transition-state theory on r²SCAN+rVV10 gives the etch step (*Si)2SiF2 + HF(g) → (*Si)SiF3 + *SiH (HF breaking the Si-Si back bond; once the site has reacted with 1 HF) on Si(100)(2×1)-H, one H atop each dimer atom (periodic surface cell, 1.18 nm² in area) (remark: this method missed its lab check on barriers) a log10 of the rate of crossing the barrier in s⁻¹ (from the gas at 1 Torr, per free site, 25 °C) of -14.9, a log10 of the rate of crossing the barrier in s⁻¹ (from the gas at 1 Torr, per free site, 250 °C) of -7.3, a log10 of the rate of crossing the barrier in s⁻¹ (from the gas at 1 Torr, per free site, 600 °C) of -3.1, a log10 of the rate constant of crossing the barrier in s⁻¹ (from the adsorbed state, 25 °C) of -10.1, a log10 of the rate constant of crossing the barrier in s⁻¹ (from the adsorbed state, 250 °C) of -0.6 and a log10 of the rate constant of crossing the barrier in s⁻¹ (from the adsorbed state, 600 °C) of 4.4.
transition-state theory on RPBE//r²SCAN+rVV10 predicts that the ligand transfer O* + NbCl5 → O-NbCl4* + Cl*, which hands Cl to a top Si atom (originally bonded to 4 O) on amorphous SiO₂ with a free OH coverage of 1.4 per nm² (periodic surface cell, 1.45 nm² in area) (remark: not checked against measurements; a higher saddle may lie on the way; a lower path may exist; one patch of a glass that a learned potential made; the site is in a strained three-membered ring; the surface is metastable, as it has a lower form) has a log10 of the rate of crossing the barrier in s⁻¹ (from the gas at 1 Torr, per free site, 150 °C) of -18.7, a log10 of the rate of crossing the barrier in s⁻¹ (from the gas at 1 Torr, per free site, 250 °C) of -15.1 and a log10 of the rate of crossing the barrier in s⁻¹ (from the gas at 1 Torr, per free site, 350 °C) of -12.7.